Simulation summary

Task: estimate the SevenNet-l3i5 (machine-learned potential) result for Al4Ni3Pt (Cmmm) (remark: doubtful: it relaxed to a cell whose proportions differ from the given one's by over 8%).
Answer: G_Hill 26.77 GPa, modulus of elasticity (Hill average) 75.97 GPa, Poisson's ratio νH in the Hill approximation 0.419, aggregate compressional wave velocity VP 4.974 km/s, S-wave velocity of the polycrystalline material 1.856 km/s and Debye temperature from elastic constants 268.1 K

Q: What does PET-MAD-S 1.6 (machine-learned potential) give for CsZn4P2As (P4/mmm)?
A: The G_Hill is 26.78 GPa, the modulus of elasticity (Hill average) is 65.83 GPa, the C11 is 102.6 GPa, the C12 is 10.00 GPa, the C13 is 21.35 GPa and the C33 is 60.42 GPa.

Task: estimate the MACE-MPA-0 (machine-learned potential) result for BaSnHgO2Cl2 (Cm).
Answer: G_Hill 12.82 GPa, modulus of elasticity (Hill average) 33.44 GPa, Poisson's ratio νH in the Hill approximation 0.305, aggregate compressional wave velocity VP 2.881 km/s, S-wave velocity of the polycrystalline material 1.527 km/s and Debye temperature from elastic constants 175.8 K

Task: estimate the PET-MAD-S 1.6 (machine-learned potential) result for Nb3Pd2Zr5 (Amm2).
Answer: G_Hill 23.60 GPa, modulus of elasticity (Hill average) 65.76 GPa, highest Γ-point phonon frequency of the simulation cell 222.3 1/cm, Poisson's ratio νH in the Hill approximation 0.393, aggregate compressional wave velocity VP 4.111 km/s and S-wave velocity of the polycrystalline material 1.724 km/s

Q: What does DFT-PBEsol give for RbGaC2O6 (R-3)?
A: The G_Hill is 29.92 GPa, the modulus of elasticity (Hill average) is 77.14 GPa, the C11 is 150.4 GPa, the C12 is 38.80 GPa and the C13 is 36.76 GPa.

Q: What does MACE-MPA-0 (machine-learned potential) give for Pb7Se2Te5 (C2/m)?
A: The G_Hill is 20.96 GPa, the modulus of elasticity (Hill average) is 53.44 GPa, the Poisson's ratio νH in the Hill approximation is 0.275, the aggregate compressional wave velocity VP is 2.929 km/s, the S-wave velocity of the polycrystalline material is 1.633 km/s and the Debye temperature from elastic constants is 167.3 K.

Task: estimate the MACE-MPA-0+D3(BJ) (machine-learned potential) result for BiO2SY (P3m1).
Answer: G_Hill 54.38 GPa, modulus of elasticity (Hill average) 141.0 GPa, C11 172.3 GPa, C12 84.71 GPa, C13 87.08 GPa and C33 175.2 GPa

Q: What does PET-OMat-S (machine-learned potential) give for Pb3S4Zn (P4/mmm)?
A: The G_Hill is 21.90 GPa, the modulus of elasticity (Hill average) is 56.45 GPa, the C11 is 78.78 GPa, the C12 is 45.52 GPa, the C13 is 15.78 GPa and the C33 is 90.81 GPa.

Task: estimate the PET-OMat-S (machine-learned potential) result for Cu2PtZn3Zr3 (P-62m) (remark: doubtful: it relaxed to a cell whose proportions differ from the given one's by over 8%).
Answer: G_Hill 43.03 GPa, modulus of elasticity (Hill average) 116.0 GPa, C11 191.0 GPa, C12 81.84 GPa, C13 117.5 GPa and C33 135.0 GPa

Q: What does PET-OMAD-S (machine-learned potential) give for GeNa2S3SeZn (Cm)?
A: The G_Hill is 12.90 GPa, the modulus of elasticity (Hill average) is 34.79 GPa, the Poisson's ratio νH in the Hill approximation is 0.348, the aggregate compressional wave velocity VP is 4.034 km/s, the S-wave velocity of the polycrystalline material is 1.945 km/s and the Debye temperature from elastic constants is 232.8 K.

Task: estimate the DFT-PBEsol result for AlCdGaSSe3 (P1).
Answer: G_Hill 20.51 GPa, modulus of elasticity (Hill average) 51.97 GPa, Poisson's ratio νH in the Hill approximation 0.267, aggregate compressional wave velocity VP 3.736 km/s and S-wave velocity of the polycrystalline material 2.106 km/s

Q: What does PET-MAD-S 1.6 (machine-learned potential) give for Hg6S2Se3Te (P1)?
A: The G_Hill is 13.00 GPa, the modulus of elasticity (Hill average) is 35.73 GPa, the highest Γ-point phonon frequency of the simulation cell is 249.2 1/cm, the mixing energy relative to Hg3SSe2 and Hg3STe2 in the Cc structure is 3.511 meV per atom, the Poisson's ratio νH in the Hill approximation is 0.374 and the aggregate compressional wave velocity VP is 2.900 km/s.

Q: What does DFT-HSE06 give for AlCa2In3O8 (Pm)?
A: The G_Hill is 42.96 GPa, the modulus of elasticity (Hill average) is 115.9 GPa, the highest Γ-point phonon frequency of the simulation cell is 681.9 1/cm, the Poisson's ratio νH in the Hill approximation is 0.349, the aggregate compressional wave velocity VP is 5.920 km/s and the S-wave velocity of the polycrystalline material is 2.853 km/s.

Q: What does PET-MAD-S 1.6 (machine-learned potential) give for Ga2Mg3O6 (R3m)?
A: The G_Hill is 50.97 GPa, the modulus of elasticity (Hill average) is 137.9 GPa, the C11 is 231.7 GPa, the C12 is 153.2 GPa, the C13 is 93.84 GPa and the C33 is 265.0 GPa.

Task: estimate the MACE-MPA-0 (machine-learned potential) result for Pr2Mn4Si3Ge (Amm2).
Answer: G_Hill 61.62 GPa, modulus of elasticity (Hill average) 150.6 GPa, highest Γ-point phonon frequency of the simulation cell 314.7 1/cm, mixing energy relative to PrMn2Si2 and PrMn2Ge2 in the I4/mmm structure 2.731 meV per atom, Poisson's ratio νH in the Hill approximation 0.222 and aggregate compressional wave velocity VP 5.221 km/s

Q: What does DFT-HSE06 give for Ca2MnO3 (P-3m1)?
A: The G_Hill is 66.66 GPa, the modulus of elasticity (Hill average) is 170.4 GPa, the C11 is 224.1 GPa, the C12 is 91.90 GPa, the C13 is 71.88 GPa and the C33 is 232.3 GPa.

Q: What does PET-MAD-S 1.6 (machine-learned potential) give for Cl6K2S (C2/m)?
A: The G_Hill is 10.97 GPa, the modulus of elasticity (Hill average) is 27.16 GPa, the Poisson's ratio νH in the Hill approximation is 0.238, the aggregate compressional wave velocity VP is 3.697 km/s, the S-wave velocity of the polycrystalline material is 2.167 km/s and the Debye temperature from elastic constants is 243.0 K.

Task: estimate the DFT-r2SCAN result for ordered Sc0.5Al0.5N (C2/m).
Answer: G_Hill 87.33 GPa, modulus of elasticity (Hill average) 226.5 GPa, Poisson's ratio νH in the Hill approximation 0.297, aggregate compressional wave velocity VP 9.180 km/s and S-wave velocity of the polycrystalline material 4.936 km/s

Task: estimate the vdW-DF2 result for ILi6NO5 (F-43m).
Answer: G_Hill 34.67 GPa, modulus of elasticity (Hill average) 86.06 GPa, C11 107.2 GPa, C12 29.49 GPa and C44 32.14 GPa

Q: What does PET-OMat-S (machine-learned potential) give for Al7As2P3Sb2 (R3m)?
A: The G_Hill is 36.02 GPa, the modulus of elasticity (Hill average) is 91.03 GPa, the C11 is 114.9 GPa, the C12 is 38.02 GPa, the C13 is 34.64 GPa and the C33 is 134.2 GPa.

Q: What does DFT-HSE06 give for Cl2Fe2OS2Sr2 (I4/mmm)?
A: The G_Hill is 28.00 GPa, the modulus of elasticity (Hill average) is 73.15 GPa, the C11 is 106.4 GPa, the C12 is 82.68 GPa, the C13 is 29.34 GPa and the C33 is 90.42 GPa.

Task: estimate the PET-OMAD-S (machine-learned potential) result for CdSSe3Te2Zn5 (Cm).
Answer: G_Hill 23.81 GPa, modulus of elasticity (Hill average) 62.59 GPa, highest Γ-point phonon frequency of the simulation cell 297.9 1/cm, mixing energy relative to CdZn5SSe5 and CdZn5STe5 in the Cm structure 11.90 meV per atom, Poisson's ratio νH in the Hill approximation 0.315 and aggregate compressional wave velocity VP 4.022 km/s

Q: What does MACE-MPA-0 (machine-learned potential) give for O4PtSr2 (Cmmm)?
A: The G_Hill is 37.06 GPa, the modulus of elasticity (Hill average) is 96.85 GPa, the Poisson's ratio νH in the Hill approximation is 0.307, the aggregate compressional wave velocity VP is 4.685 km/s, the S-wave velocity of the polycrystalline material is 2.474 km/s and the Debye temperature from elastic constants is 320.1 K.

Task: estimate the SevenNet-0 (machine-learned potential) result for CN2V6 (P-31m).
Answer: G_Hill 71.84 GPa, modulus of elasticity (Hill average) 199.2 GPa, C11 381.6 GPa, C12 251.8 GPa, C13 251.7 GPa and C33 362.7 GPa